Computed values

Within GGA-PBEsol, monoclinic MoN₂Ti in #9 (-0.75% equibiaxial strain in (100)) is found to have a D(E) averaged from about 0.4 eV below to about 0.4 eV above EF of 0.400 states/eV per atom, an elastic strain energy of 2.483 meV per atom and an average in-plane normal stress (+ tensile, − compressive) of -4.926 GPa. cubic SnC (tin carbide) in #216 (same cell size and shape as WC) was studied in HSE06, where its calculated energy gap equals 1.96 eV.